{"compound": "orthorhombic rubidium hydrosulfide (100)", "space_group": "Cmcm", "system": "thickness t = 9.8 Å", "method": "PET-OMAD-S (machine-learned potential)", "surface energy σ [J m-2]": 0.2}
{"compound": "tetragonal AlGaTi (001)", "space_group": "I41/amd", "system": "thickness t = 18.0 Å", "method": "PET-OMat-S (machine-learned potential)", "surface energy σ [J m-2]": 1.6}
{"compound": "monoclinic CaLi2Br4 (110)", "space_group": "C2/m", "system": "thickness t = 4.0 Å", "method": "DFT-r2SCAN", "surface energy σ [J m-2]": 0.2}
{"compound": "monoclinic Y3GeTe2 (010)", "space_group": "C2/m", "system": "thickness t = 19.0 Å", "method": "DFT-PBEsol", "surface energy σ [J m-2]": 1.4}
{"compound": "monoclinic Al5Ni2Co2Ru (11-20)", "space_group": "Cm", "system": "thickness t = 6.1 Å", "method": "DFT-HSE06", "remark": "doubtful: it includes the strain energy of another functional's geometry", "surface energy σ [J m-2]": 2.0}
{"compound": "monoclinic Mo2V (001)", "space_group": "P21/m", "system": "thickness t = 14.9 Å", "method": "r2SCAN+SOC", "remark": "doubtful: it includes the strain energy of another functional's geometry", "surface energy σ [J m-2]": 3.0}
{"compound": "cubic diyttrium carbide (001)", "space_group": "Fd-3m", "system": "thickness t = 7.7 Å", "method": "r2SCAN+SOC", "surface energy σ [J m-2]": 0.9}
{"compound": "orthorhombic RhIr (110)", "space_group": "Pmmn", "system": "thickness t = 4.4 Å", "method": "PET-MAD-S 1.6 (machine-learned potential)", "surface energy σ [J m-2]": 2.5}
{"compound": "tetragonal Pt2Hf (101)", "space_group": "I4/mmm", "system": "thickness t = 12.7 Å", "method": "DFT-HSE06", "remark": "doubtful: it includes the strain energy of another functional's geometry", "surface energy σ [J m-2]": 2.0}
{"compound": "rhombohedral Co3RhRu3 (11-20)", "space_group": "R3m", "system": "thickness t = 5.2 Å", "method": "vdW-DF2", "remark": "doubtful: it includes the strain energy of another functional's geometry", "surface energy σ [J m-2]": 2.0}
{"compound": "monoclinic Rb2HOBr (010)", "space_group": "P21/m", "system": "thickness t = 11.0 Å", "method": "PET-OMAD-S (machine-learned potential)", "surface energy σ [J m-2]": 0.2}
{"compound": "InSn3", "space_group": "I4/mmm", "system": "(100) surface, 7.0 Å film", "method": "DFT-r2SCAN", "surface energy σ [J m-2]": 0.3}
{"compound": "beta-NaFeO2-type cadmium germanium nitride (010)", "system": "thickness t = 3.4 Å", "method": "HSEsol+SOC", "remark": "doubtful: it includes the strain energy of another functional's geometry", "surface energy σ [J m-2]": 1.5}
{"compound": "tetragonal Ag5MgCa (100)", "space_group": "I-4m2", "system": "thickness t = 3.5 Å", "method": "PET-OMat-S (machine-learned potential)", "surface energy σ [J m-2]": 0.9}
{"compound": "hexagonal VTiC2 (11-20)", "space_group": "P63/mmc", "system": "thickness t = 4.5 Å", "method": "DFT-PBEsol", "surface energy σ [J m-2]": 3.5}
{"compound": "monoclinic Cu2SbTe3 (010)", "space_group": "Cc", "system": "thickness t = 14.7 Å", "method": "mBEEF", "remark": "doubtful: it includes the strain energy of another functional's geometry", "surface energy σ [J m-2]": 0.1}
{"compound": "hexagonal Au2Sr2PAs (11-20)", "space_group": "P-6m2", "system": "thickness t = 11.0 Å", "method": "DFT-r2SCAN", "surface energy σ [J m-2]": 0.8}
{"compound": "hexagonal SnCuCa (10-10)", "space_group": "P-62m", "system": "thickness t = 12.7 Å", "method": "vdW-DF3-opt2", "remark": "doubtful: it includes the strain energy of another functional's geometry", "surface energy σ [J m-2]": 1.0}
{"compound": "orthorhombic ZnCd3S2Se2 (010)", "space_group": "Amm2", "system": "thickness t = 15.8 Å", "method": "WC", "remark": "doubtful: it includes the strain energy of another functional's geometry", "surface energy σ [J m-2]": 0.3}
{"compound": "orthorhombic ordered W0.5Mo0.5 (010)", "space_group": "Amm2", "system": "thickness t = 4.4 Å", "method": "DFT-r2SCAN", "surface energy σ [J m-2]": 3.1}
{"compound": "rhombohedral V3PO7 (11-20)", "space_group": "R3m", "system": "thickness t = 4.0 Å", "method": "DFT-r2SCAN", "surface energy σ [J m-2]": 1.6}
{"compound": "orthorhombic In2Te (010)", "space_group": "Cmcm", "system": "thickness t = 6.5 Å", "method": "DFT-HSE06", "remark": "doubtful: it includes the strain energy of another functional's geometry", "surface energy σ [J m-2]": 0.2}
{"compound": "tetragonal Ni2CoV3 (110)", "space_group": "P4/mmm", "system": "thickness t = 8.9 Å", "method": "DFT-HSE06", "remark": "doubtful: it includes the strain energy of another functional's geometry", "surface energy σ [J m-2]": 2.9}
{"compound": "Pt3Si", "space_group": "Pnma", "system": "(001) surface, 5.5 Å film", "method": "DFT-r2SCAN", "surface energy σ [J m-2]": 1.7}